{"formula": "Cu_5 cluster on the clean wurtzite ZnO(10-10) surface", "case": "lowest-energy isomer identified, without surface reaction", "xc": "r2SCAN+rVV10", "remark": "this method missed its lab check", "energy per atom to break the cluster up completely into isolated adatoms on the surface [eV]": 0.88, "E_(N−1) + E1 − EN (adsorbed clusters and isolated adatom) [eV]": 1.16, "E_form per atom (vs. bulk metal) [eV]": 1.16, "average binding energy per atom of the supported cluster, free-atom reference (positive = bound) [eV]": 2.98, "E_frag (3 + 2 atoms, fragments adsorbed) [eV]": 1.11}
{"formula": "Au_4 on the (101) surface of α-cristobalite SiO2 bearing 4.9 F atoms per nm²", "case": "lowest-energy isomer identified, without surface reaction", "xc": "rev-vdW-DF2", "remark": "the same calculation in r2SCAN+rVV10 missed its lab check", "energy per atom to break the cluster up completely into isolated adatoms on the surface [eV]": 1.51, "E_(N−1) + E1 − EN (adsorbed clusters and isolated adatom) [eV]": 2.44, "E_form per atom (vs. bulk metal) [eV]": 1.66, "average binding energy per atom of the supported cluster, free-atom reference (positive = bound) [eV]": 1.71, "E_frag (2 + 2 atoms, fragments adsorbed) [eV]": 1.22}
{"formula": "2-atom Sn cluster on the bare GaN(10-10) surface", "case": "lowest-energy isomer identified, without surface reaction", "xc": "r2SCAN+rVV10", "remark": "this method missed its lab check", "energy per atom to break the cluster up completely into isolated adatoms on the surface [eV]": 0.34, "E_(N−1) + E1 − EN (adsorbed clusters and isolated adatom) [eV]": 0.68, "average binding energy per atom of the supported cluster, free-atom reference (positive = bound) [eV]": 3.18}
{"formula": "supported Ir_6 cluster on hydroxylated α-Al2O3(0001) at a bridging-OH density of 15.3 nm⁻²", "case": "lowest-energy isomer identified, without surface reaction", "xc": "HSE06+D3(BJ)//r2SCAN+rVV10", "remark": "the same calculation in r2SCAN+rVV10 missed its lab check", "energy per atom to break the cluster up completely into isolated adatoms on the surface [eV]": 2.59, "average binding energy per atom of the supported cluster, free-atom reference (positive = bound) [eV]": 3.95, "E_frag (4 + 2 atoms, fragments adsorbed) [eV]": 3.79}
{"formula": "a 3-atom Rh cluster on chlorinated monoclinic HfO2(-111), with 2.3 terminal Cl and 6.9 bridging Cl per nm²", "case": "lowest form found, including any reaction with the surface", "xc": "rev-vdW-DF2", "remark": "the same calculation in r2SCAN+rVV10 missed its lab check; may include a change of the surface itself; an atom lies within the surface; it reacts with the surface, and a lower structure may well be missing", "energy per atom to break the cluster up completely into isolated adatoms on the surface [eV]": 0.89}
{"formula": "a 5-atom Mn cluster on W(110)", "case": "lowest form found, unreacted with the surface", "xc": "DFT-PBEsol", "remark": "the same calculation in r2SCAN+rVV10 missed its lab check", "energy per atom to break the cluster up completely into isolated adatoms on the surface [eV]": 0.34, "E_(N−1) + E1 − EN (adsorbed clusters and isolated adatom) [eV]": 0.64, "average binding energy per atom of the supported cluster, free-atom reference (positive = bound) [eV]": 4.25, "E_frag (3 + 2 atoms, fragments adsorbed) [eV]": 0.64}
{"formula": "3-atom Au cluster on Ru(0001), with a full layer of H in fcc hollows", "case": "lowest-energy isomer identified, without surface reaction", "xc": "RPBE", "remark": "the same calculation in r2SCAN+rVV10 missed its lab check; rests on an intact structure that is metastable against reacting with the surface", "energy per atom to break the cluster up completely into isolated adatoms on the surface [eV]": 0.56, "E_(N−1) + E1 − EN (adsorbed clusters and isolated adatom) [eV]": 1.03}
{"formula": "Ru_4 on one layer of hexagonal BN (h-BN)", "case": "lowest-energy isomer identified, without surface reaction", "xc": "DFT-PBEsol", "remark": "the same calculation in r2SCAN+rVV10 missed its lab check", "energy per atom to break the cluster up completely into isolated adatoms on the surface [eV]": 2.34, "E_(N−1) + E1 − EN (adsorbed clusters and isolated adatom) [eV]": 3.82, "E_form per atom (vs. bulk metal) [eV]": 3.81, "average binding energy per atom of the supported cluster, free-atom reference (positive = bound) [eV]": 3.96, "E_frag (2 + 2 atoms, fragments adsorbed) [eV]": 4.45}
{"formula": "Cu2/Al(111)", "case": "lowest-energy isomer identified, without surface reaction", "xc": "RPBE", "remark": "the same calculation in r2SCAN+rVV10 missed its lab check", "energy per atom to break the cluster up completely into isolated adatoms on the surface [eV]": 0.17, "E_(N−1) + E1 − EN (adsorbed clusters and isolated adatom) [eV]": 0.33, "E_form per atom (vs. bulk metal) [eV]": 0.43, "average binding energy per atom of the supported cluster, free-atom reference (positive = bound) [eV]": 2.61}
{"formula": "4-atom Rh cluster on bare W-terminated WC(0001)", "case": "lowest-energy isomer identified, without surface reaction", "xc": "DFT-PBEsol", "remark": "the same calculation in r2SCAN+rVV10 missed its lab check; a larger cell may hold a lower, longer shape", "energy per atom to break the cluster up completely into isolated adatoms on the surface [eV]": 0.23, "E_(N−1) + E1 − EN (adsorbed clusters and isolated adatom) [eV]": 0.34, "E_form per atom (vs. bulk metal) [eV]": -0.29, "average binding energy per atom of the supported cluster, free-atom reference (positive = bound) [eV]": 6.97, "E_frag (2 + 2 atoms, fragments adsorbed) [eV]": 0.74}
{"formula": "5-atom Au cluster on the bare TiC(100) surface", "case": "lowest-energy isomer identified, without surface reaction", "xc": "DFT-PBEsol", "remark": "the same calculation in r2SCAN+rVV10 missed its lab check", "energy per atom to break the cluster up completely into isolated adatoms on the surface [eV]": 0.73, "E_(N−1) + E1 − EN (adsorbed clusters and isolated adatom) [eV]": 0.99, "E_form per atom (vs. bulk metal) [eV]": 0.56, "average binding energy per atom of the supported cluster, free-atom reference (positive = bound) [eV]": 3.17, "E_frag (3 + 2 atoms, fragments adsorbed) [eV]": 1.03}
{"formula": "2-atom Mo cluster on Si(100)-(2×1):Cl with one Cl on each dimer atom", "case": "lowest-energy motif found, surface reactions not excluded", "xc": "DFT-PBEsol", "remark": "the same calculation in r2SCAN+rVV10 missed its lab check; an atom lies within the surface; may include a change of the surface itself; includes the cost of raising sunken adatoms to the surface; it reacts with the surface, and a lower structure may well be missing", "energy per atom to break the cluster up completely into isolated adatoms on the surface [eV]": 0.56}
{"formula": "4-atom Rh cluster on bare β-Si3N4(0001)", "case": "lowest-energy isomer identified, without surface reaction", "xc": "rev-vdW-DF2", "remark": "the same calculation in r2SCAN+rVV10 missed its lab check; the surface is metastable, as it has a lower form", "energy per atom to break the cluster up completely into isolated adatoms on the surface [eV]": 0.12, "E_form per atom (vs. bulk metal) [eV]": 0.66, "average binding energy per atom of the supported cluster, free-atom reference (positive = bound) [eV]": 5.45, "E_frag (2 + 2 atoms, fragments adsorbed) [eV]": -0.22}
{"formula": "2-atom Rh cluster on bare C54-TiSi2(001)", "case": "lowest-energy motif found, surface reactions not excluded", "xc": "DFT-PBEsol", "remark": "the same calculation in r2SCAN+rVV10 missed its lab check; may include a change of the surface itself; it reacts with the surface, and a lower structure may well be missing; the thin slab distorts; the surface is metastable, as it has a lower form", "energy per atom to break the cluster up completely into isolated adatoms on the surface [eV]": -0.55}
{"formula": "Al_3 cluster on a 1T-PtSe2 monolayer", "case": "lowest-energy isomer identified, without surface reaction", "xc": "rev-vdW-DF2", "remark": "the same calculation in r2SCAN+rVV10 missed its lab check; rests on an intact structure that is metastable against reacting with the surface; the flat form isn't level", "energy per atom to break the cluster up completely into isolated adatoms on the surface [eV]": 0.18, "E_(N−1) + E1 − EN (adsorbed clusters and isolated adatom) [eV]": 0.47, "E_form per atom (vs. bulk metal) [eV]": 1.13, "average binding energy per atom of the supported cluster, free-atom reference (positive = bound) [eV]": 2.22}
{"formula": "Al4/Mo(110)", "case": "lowest-energy isomer identified, without surface reaction", "xc": "DFT-PBEsol", "remark": "the same calculation in r2SCAN+rVV10 missed its lab check", "energy per atom to break the cluster up completely into isolated adatoms on the surface [eV]": 0.31, "E_(N−1) + E1 − EN (adsorbed clusters and isolated adatom) [eV]": 0.52, "E_form per atom (vs. bulk metal) [eV]": -0.72, "average binding energy per atom of the supported cluster, free-atom reference (positive = bound) [eV]": 4.53, "E_frag (2 + 2 atoms, fragments adsorbed) [eV]": 0.53}
{"formula": "a 4-atom Rh cluster on monolayer WS2", "case": "lowest form found, unreacted with the surface", "xc": "DFT-PBEsol", "remark": "the same calculation in r2SCAN+rVV10 missed its lab check", "energy per atom to break the cluster up completely into isolated adatoms on the surface [eV]": 0.77, "E_(N−1) + E1 − EN (adsorbed clusters and isolated adatom) [eV]": 1.23, "E_form per atom (vs. bulk metal) [eV]": 2.34, "average binding energy per atom of the supported cluster, free-atom reference (positive = bound) [eV]": 4.34, "E_frag (2 + 2 atoms, fragments adsorbed) [eV]": 1.49}
{"formula": "a 5-atom Ag cluster on monolayer 1T-HfS2", "case": "lowest form found, unreacted with the surface", "xc": "r2SCAN+rVV10", "remark": "this method missed its lab check", "energy per atom to break the cluster up completely into isolated adatoms on the surface [eV]": 0.46, "E_(N−1) + E1 − EN (adsorbed clusters and isolated adatom) [eV]": 0.55, "E_form per atom (vs. bulk metal) [eV]": 1.23, "average binding energy per atom of the supported cluster, free-atom reference (positive = bound) [eV]": 1.94, "E_frag (3 + 2 atoms, fragments adsorbed) [eV]": 1.13}
{"formula": "a 5-atom Sn cluster on bare tetragonal W2N(001), of the β-Mo2N type", "case": "lowest form found, unreacted with the surface", "xc": "RPBE", "remark": "the same calculation in r2SCAN+rVV10 missed its lab check; the surface is metastable, as it has a lower form; the flat form isn't level", "energy per atom to break the cluster up completely into isolated adatoms on the surface [eV]": -0.24, "E_(N−1) + E1 − EN (adsorbed clusters and isolated adatom) [eV]": -0.21, "average binding energy per atom of the supported cluster, free-atom reference (positive = bound) [eV]": 3.69, "E_frag (3 + 2 atoms, fragments adsorbed) [eV]": 0.52}
{"formula": "Ru4/Co(0001)", "case": "lowest-energy isomer identified, without surface reaction", "xc": "RPBE", "remark": "the same calculation in r2SCAN+rVV10 missed its lab check; its magnetic state differs between methods", "energy per atom to break the cluster up completely into isolated adatoms on the surface [eV]": 0.56, "E_(N−1) + E1 − EN (adsorbed clusters and isolated adatom) [eV]": 1.20, "E_form per atom (vs. bulk metal) [eV]": 1.23, "average binding energy per atom of the supported cluster, free-atom reference (positive = bound) [eV]": 4.75, "E_frag (2 + 2 atoms, fragments adsorbed) [eV]": 1.60}
{"formula": "2-atom W cluster on the bare RuO2(110) surface", "case": "lowest-energy motif found, surface reactions not excluded", "xc": "DFT-PBEsol", "remark": "the same calculation in r2SCAN+rVV10 missed its lab check; it reacts with the surface, and a lower structure may well be missing; the slab's magnetism may be an artefact", "energy per atom to break the cluster up completely into isolated adatoms on the surface [eV]": -0.70, "E_form per atom (vs. bulk metal) [eV]": -0.33, "average binding energy per atom of the supported cluster, free-atom reference (positive = bound) [eV]": 9.47}
{"formula": "2-atom Ir cluster on the bare InP(110) surface", "case": "lowest-energy motif found, surface reactions not excluded", "xc": "HSE06+D3(BJ)//r2SCAN+rVV10", "remark": "the same calculation in r2SCAN+rVV10 missed its lab check; an atom lies within the surface; it reacts with the surface, and a lower structure may well be missing", "energy per atom to break the cluster up completely into isolated adatoms on the surface [eV]": 1.62, "average binding energy per atom of the supported cluster, free-atom reference (positive = bound) [eV]": 6.49}
{"formula": "a 2-atom Ag cluster on bare θ-TaN(0001), ending in Ta", "case": "lowest form found, unreacted with the surface", "xc": "RPBE", "remark": "the same calculation in r2SCAN+rVV10 missed its lab check", "energy per atom to break the cluster up completely into isolated adatoms on the surface [eV]": -0.03, "E_(N−1) + E1 − EN (adsorbed clusters and isolated adatom) [eV]": -0.06, "E_form per atom (vs. bulk metal) [eV]": -0.54, "average binding energy per atom of the supported cluster, free-atom reference (positive = bound) [eV]": 2.56}
{"formula": "a 3-atom Ag cluster on Ti(0001)", "case": "lowest form found, unreacted with the surface", "xc": "r2SCAN+rVV10", "remark": "this method missed its lab check; the slab's magnetism may be an artefact", "energy per atom to break the cluster up completely into isolated adatoms on the surface [eV]": 0.17, "E_(N−1) + E1 − EN (adsorbed clusters and isolated adatom) [eV]": 0.23, "E_form per atom (vs. bulk metal) [eV]": -0.01, "average binding energy per atom of the supported cluster, free-atom reference (positive = bound) [eV]": 3.18}